{"formula": "monoclinic Ca1 F5 V1", "sg": "C2/c, no. 15", "case": "oxygen replacing fluorine (site 3 of 3), substituted fraction x = 1/20", "xc": "HSE06", "computed widest gap near the Fermi level [eV]": 3.483, "computed gap between filled and empty levels [eV]": 3.483, "net spin moment of the cell [μB]": 7, "largest spin moment on one atom [μB]": 1.631}
{"formula": "monoclinic Cd3 Hg3 S5 Te1", "sg": "Cm, no. 8", "xc": "TASK", "computed widest gap near the Fermi level [eV]": 1.217, "computed gap between filled and empty levels [eV]": 1.217}